DFT results

Calculations on WMoS4 [Pm] with PBE+D3(BJ) yield a shortest W–neighbor distance in the first coordination shell of 2.386 angstrom and a maximum first-shell bond length around tungsten of 2.782 angstrom.